DFT results

In4Al2P5Sb (Pm), -4.5% [001] uniaxial strain | PBE | computed band gap 0.49 eV
TaAl (P4/mmm), on the lattice of VAl | PBE | computed band gap 0.00 eV [measured: unstrained TaAl (phase not stated): band gap = 0 eV (metallic, no gap)]
KLaTi2O6 (P4/mmm) | HSE06 | computed band gap 3.29 eV
W2PtSi3 (Cm) | PBEsol | computed band gap 0.00 eV